First-principles data

At the r²SCAN+rVV10 level, K$_{2}$ZnBr$_{4}$ (space group P2$_{1}$, #4) shows an e$_{33}$,max of 0.40 C/m2, a maximum e$_{31}$,f of 0.30 C/m2 and a maximum piezoelectric energy-harvesting FOM (e$_{31}$,f)²/(ε_0ε_r) of 1.2 GPa.